First-principles data

When single-atom V on a free-standing graphene monolayer with a 4-atom vacancy (central C + 3 first neighbours) (at its final position after adsorption) is calculated with r²SCAN+rVV10 (remark: this method missed its lab check), the distance from the sheet's mid-plane is 0.15 Å.